First-principles data

Crystal, Space group, Case, Theory, Remark, Energy measured from that of the Cm ordering with an unlike-pair fraction of 44% [meV/atom]
B2SbAs, "P3m1, trigonal", -, RPA@r2SCAN, -, 9.581
ordered InSe1.25S0.75, "Cm, monoclinic", "Cm site ordering, fraction of unlike pairs = 40%", vdW-DF2, doubtful: it includes the strain energy of another functional's geometry, -7.794
HfZr2S2Te3Se, "P1, triclinic", -, r2SCAN, doubtful: it includes the strain energy of another functional's geometry, -3.354
Ga2AlP3, Cm, Cm order with 39% unlike pairs, PET-OMat-S (machine-learned potential), -, -0.189